AM05 predicts that SnO<sub>2</sub> [P4<sub>2</sub>/nmc] has an electron effective mass of 0.16 m₀. In experiments on SnO2 (P42/mnm), the electron mass is 0.3 m_e (density-of-states). DFT-PBEsol predicts that Li<sub>2</sub>HCl [P4/mbm] has an electron effective mass of 0.46 m₀. DFT-PBEsol predicts that Li<sub>2</sub>Co<sub>3</sub>TaO<sub>8</sub> [R-3m] has an electron effective mass of 1.87 m₀. DFT-r2SCAN gives ordered Sn<sub>0.5</sub>Ge<sub>0.5</sub>S [Pmn2<sub>1</sub>] an electron effective mass of 0.38 m₀. rev-vdW-DF2 gives ordered SnS<sub>0.5</sub>Se<sub>0.5</sub> [Amm2] (constrained to the Pb<sub>2</sub>SSe lattice) an electron effective mass of 0.14 m₀. DFT-PBEsol predicts that RbKAl<sub>2</sub>F<sub>8</sub> [Cmmm] has an electron effective mass of 0.51 m₀. rev-vdW-DF2 gives WMo3Te8 [Imm2] (-0.5% uniaxial strain along [100]) (remark: doubtful) an electron effective mass of 0.47 m₀. DFT-PBEsol predicts that Sn<sub>2</sub>GeSiO<sub>8</sub> [I-4] ((110) in-plane biaxial strain of +1.6%, no out-of-plane cell relaxation) has an electron effective mass of 0.19 m₀. DFT-PBEsol predicts that alpha-LiH2N [I-4] (at 6 GPa) has an electron effective mass of 0.58 m₀. WC predicts that zinc-blende AlAs [F-43m] (-0.75% uniaxial strain along [111]) (remark: doubtful: the result may have an error that comes from the set-up or the analysis) has an electron effective mass of 0.31 m₀. Experimentally, unstrained AlAs (F-43m) has an electron mass of 0.71 m_e (density-of-states, X minimum). r2SCAN+D3(BJ) predicts that ordered CdTe<sub>0.5</sub>Se<sub>0.5</sub> [Cm] (+1.5% uniaxial deformation along [010]) has an electron effective mass of 0.09 m₀. rev-vdW-DF2 gives PbMgSe2 [P3m1] (remark: doubtful) an electron effective mass of 0.43 m₀. GFN1-xTB (tight binding) gives 6H-SiC [P6<sub>3</sub>mc] ((0001) in-plane biaxial strain of +2%, no out-of-plane cell relaxation) an electron effective mass of 0.62 m₀. Measurements on unstrained SiC (6H, P63mc) find an electron mass of 0.61 m_e. PBE+D3(BJ) gives ordered MoSe<sub>1.5</sub>Te<sub>0.5</sub> [P-3m1] (P-3m1 atomic arrangement with 24% mixed pairs) (remark: doubtful: the gap is so narrow that the bands may be inverted) an electron effective mass of 0.60 m₀. r2SCAN+rVV10 gives Ga<sub>2</sub>ScBN<sub>4</sub> [P3m1] an electron effective mass of 0.57 m₀. DFT-PBEsol predicts that YAlS3 [R32] has an electron effective mass of 0.67 m₀.